When Cs$_{2}$ZnS$_{2}$O$_{6}$ in R$\bar{3}$m is calculated with MACE-MPA-0+D3(BJ) (machine-learned potential), the heat of formation is -1.75 eV atom⁻¹.